Simulation summary

PBEsol on rescaled r2SCAN geometries gives a suspended (111)-oriented film, 0.65 nm in thickness, of Al2Sc (space group Fd-3m) (slab of 5 atomic layers cleaved to leave Al 1.64 Å above the underlying Sc plane on each face) (remark: not checked against measurements) an E − E_bulk per atom (0 K, μ of excess atoms set to that of metallic Al) of 0.361 eV atom⁻¹ and an excess energy per unit nominal surface area at 0 K with metallic aluminum as the reference for surplus atoms of 1.06 J/m^2.